Q: What does r2SCAN+rVV10 give for the Ni2Si(210)–Re(0001) interface?
A: The work of separation is 4.53 J/m², the work of adhesion (at most twice the metal's surface energy) is 4.53 J/m², the contact angle is 66 degrees and the spacing is 1.85 Å.